Computed values

GGA-PBEsol gives orthorhombic Ba2MgInGe2 (space group Pmm2, #25) a density of states within about 0.4 eV of the Fermi level of 0.483 states/eV per atom.

GGA-PBEsol predicts that a (110) slab of chalcopyrite silver indium ditelluride (9.3 Å thick layer) has an electron affinity of 4.26 eV.

r²SCAN gives tetragonal ordered Cs0.25K0.75Cl0.5I0.5 (space group I4/mmm, #139) a formation energy of -1.98 eV/atom.

RPBE gives a (11-20) slab of rhombohedral GaBAs2 (space group R3m, #160) (7.4 Å thick layer) a computed smallest direct gap of 1.051 eV.